Simulation summary

formula & space group & case & functional & remark & result \\
\hline
NaLiO2 & P63/mmc & - & DFT-HSE06 & - & CBM effective mass 0.56 m_0 \\
ZnSnMg2O4 & #6 & aluminum atom occupying a tin lattice site (AlSn), site fraction 1/4 & DFT-r2SCAN & - & theoretical width of the largest electronic gap close to EF 2.102 eV; theoretical E_gap (HOMO-LUMO) 0.000 eV \\
Ni4Pt3Co2 & #12 & (001)-oriented surface, 11.1-Å-thick slab & HISS & - & theoretical electronic band gap 0.00 eV \\
In8N4P2SbAs & #8 & - & PET-OMAD-S (machine-learned potential) & - & mean atomic volume 21.2 Å³ per atom \\
EuGa2Al2 & I4/mmm & (100) surface, 6.3 Å film & DFT-PBEsol & - & surface energy γ 1.11 J/m2 \\
Y2Au2SiGe & Cm & - & PET-OMAD-S (machine-learned potential) & - & bulk modulus B0 98 GPa \\
InAu8 & #12 & (100)-oriented surface, 4.3-Å-thick slab & DFT (LDA) & doubtful & work function Φ 5.12 eV \\
Ge4SSe2Te & #6 & - & r2SCAN+rVV10 & - & mean interlayer spacing ⟨d⟩ 5.536 Å \\
PbRb2Te2 & #72 & neutral tellurium vacancy (VTe), 30-atom supercell, elemental reference states & DFT-PBEsol & - & energy of formation 1.92 eV \\
Ni4AgAl5 & P4/mmm & (101) surface, 11.3 Å film & DFT (LDA) & doubtful: it includes the strain energy of another functional's geometry & surface energy γ 2.45 J/m2 \\
Zr6C2O & #58 & - & DFT-PBEsol & - & electronic density of states near the Fermi level (within about 0.4 eV) 0.770 states/eV per atom; VRH shear modulus G 67.20 GPa; polycrystalline Young's modulus (Hill) 176.1 GPa; polycrystalline Poisson's ratio ν (Hill average) 0.310; longitudinal sound speed in the polycrystalline material 6.043 km/s; shear sound speed (polycrystalline) 3.171 km/s \\
4H-tin disulfide & - & calcium atom occupying a tin lattice site (CaSn), site fraction 1/8 & rVV10+SOC & doubtful & net magnetic moment of the simulation cell (spin only) 0.921 μB; maximum local spin moment 0.088 μB; maximum absolute site-resolved orbital moment m_orb 0.004 μB \\
CoZnTe2O6 & #14 & - & PBE0 & - & net magnetic moment μ 0.30 μB/atom \\
BiPbFr & #44 & (010)-oriented surface, 10.8-Å-thick slab & HSE12 & - & E_vac − E_CBM 2.52 eV \\
SnLa & - & (001)-oriented film, thickness of about 13 Å, with substitution of the outermost La by Eu & HSEsol & - & work function Φ 3.42 eV \\
Ti2Ru & Cmcm & (010) surface, 13.2 Å film & DFT-HSE06 & - & work function Φ 4.29 eV \\